Al3Sc (space group Pm-3m), B migration by the interstitial mechanism, under 1 bar each of B2H6 and H2, as if the solution stayed dilute and no compound formed by r²SCAN + harmonic transition-state theory (remark: not checked against measurements) -> log10 permeability in atoms/(m·s) at 100 °C -15.2, log10 permeability in atoms/(m·s) at 400 °C 4.0, log10 permeability in atoms/(m·s) at 800 °C 12.9